We ran LAK on r2SCAN geometries on an In atom (bonded to 5 O; 3.06 Å from the defect) at interstitial H (charge -1; as H on metal; nearest metals In at 1.8 Å, Ga at 2.8 Å, In at 3.1 Å, In at 3.1 Å and Zn at 3.2 Å) in amorphous InGaZnO4 of low density (4.75 g/cm³) (remark: such values missed their lab check, which had only other elements; a learned potential made the glass; usually not the lowest form at this charge) and found that its C_Q(¹¹⁵In) is -264 MHz.